Calculated properties

GaAl3O6 [P-1], Ga vacancy
functional: r2SCAN with HSE06 band edges
remark: further charges may be stable
unpaired electron count at charge +3: 0.00
unpaired electron count at charge +2: 1
unpaired electron count at charge +1: 4
unpaired electron count at charge 0: 3
unpaired electron count at charge -1: 2
unpaired electron count at charge -2: 1

CaWO4 (calcium wolframate) [I4_1/a], point defect Ca_W
functional: r2SCAN with HSE06 band edges
remark: further charges may be stable
unpaired electron count at charge -4: 0.00